DFT results

hexagonal LaNbSi₃ [#194] | PET-OMAD-S (machine-learned potential) | volume 18.9 Å³/atom
tetragonal CuGaNb₄ [#97] | MACE-MPA-0 (machine-learned potential) | volume 16.8 Å³/atom
cubic KNa₂Sb [#225] | PET-MAD-S 1.6 (machine-learned potential) | volume 28.4 Å³/atom
Na4H4TeSSe2 [Cm] | PBEsol | volume 19.6 Å³/atom